First-principles data

| crystal | case | theory | remark | result |
|---|---|---|---|---|
| amorphous InGaZnO4 | O atom (bonded to 2 Ga and 1 Zn; to 1 In, 2 Ga and 2 Zn without the defect; 2.43 Å from the defect) at an O vacancy (charge 0; the missing O was bonded to 1 In and 3 Ga; nearest metals Ga at 1.8 Å, Ga at 2.3 Å, Ga at 2.3 Å, In at 2.4 Å and Ga at 3.6 Å) | LAK on r2SCAN geometries | such values missed their lab check; a learned potential made the glass; it may ionize in a larger cell | quadrupole coupling C_Q of ¹⁷O 3.74 MHz |
| amorphous In-Ga-Zn oxide (In:Ga:Zn = 1:3:2) | O atom (bonded to 2 Ga and 1 Zn; 2.71 Å from the defect) at interstitial H (charge -1; as H on metal; nearest metals Zn at 1.9 Å, In at 1.9 Å, Ga at 2.6 Å, In at 2.8 Å and Zn at 2.8 Å) | DFT-r2SCAN | such values missed their lab check; a learned potential made the glass; usually not the lowest form at this charge; includes a lasting rearrangement of the glass | quadrupole coupling C_Q of ¹⁷O 4.85 MHz; field-gradient asymmetry η 0.49 |